First-principles data

alpha-aluminium oxide, interstitial hydrogen neighboring oxygen-site fluorine, M_tot = 0 μ_B at q = +2, M_tot = 1 μ_B at q = +1, metastable state at q = +2 by DD-r2SCAN (remark: one charge is never the lowest (negative U); the pair isn't bound at some charges; other motions may carry the capture; one vibration describes it poorly; from an extrapolated curve; such barriers missed their lab check, and real ones can be far lower) → activation barrier for capture of a hole at charge +1, Marcus model 0.22 eV
4H-SiC (P63mc), Mg on Si's site next to Si on C's site, on the quasi-cubic site of C and the quasi-cubic site of Si, net spin 1 μB at charge +3 and 2 μB at charge +2 by HSE (remark: it has rearranged away from the named sites; one charge is never the lowest (negative U); one vibration describes it poorly; such barriers missed their lab check, and real ones can be far lower) → Marcus barrier height for electron trapping at the defect with charge +3 0.72 eV, activation barrier for capture of a hole at charge +2, Marcus model 0.18 eV
monoclinic zirconium oxide, zirconium-site strontium, M_tot = 0 μ_B at q = 0, M_tot = 1 μ_B at q = -1, metastable state at q = -1 by DD-r2SCAN (remark: one charge is never the lowest (negative U); the carrier changes its orbital on the way; one vibration describes it poorly; the host also self-traps holes; from an extrapolated curve; such barriers missed their lab check, and real ones can be far lower) → activation barrier for capture of a hole at charge -1, Marcus model 0.18 eV
ZnO (zinc(II) oxide), zinc-site iridium, total magnetization (μB): 2 for q = +1, 3 for q = 0 by HSE (remark: a lower electronic state was found; one vibration describes it poorly; from an extrapolated curve; such barriers missed their lab check, and real ones can be far lower) → Marcus barrier height for electron trapping at the defect with charge +1 0.34 eV, classical hole trapping barrier from configuration-coordinate potential energy curves, defect charge 0 before capture 0.56 eV, activation barrier for capture of a hole at charge 0, Marcus model 0.04 eV